Computed values

## a-SiO2 (4.1 OH/nm²), band of the O-H stretch of OH bonded to Si (2 modes per cell) at the reacting site after the step O-H* + O-MoOCl3* → (O)2MoOCl2* + HCl (earlier: MoOCl4 binds at O-H and loses Cl as HCl), computational cell 1.5 nm² in area
r²SCAN+rVV10 results
remark: such values missed their lab check in r2SCAN+rVV10; one small patch, and a learned potential made the glass; the product may have lower forms
intensity-weighted average harmonic wavenumber: 3845 1/cm
ν_anh (Morse estimate): 3659 1/cm
harmonic frequency ω of the deuterated analog (D for H): 2800 1/cm